First-principles data

BiNi2SnO6 [R3] by r2SCAN+U => largest on-site spin moment (sphere-integrated) 1.70 μB
PtScF<sub>6</sub> [#2] by r²SCAN => largest on-site spin moment (sphere-integrated) 0.55 μB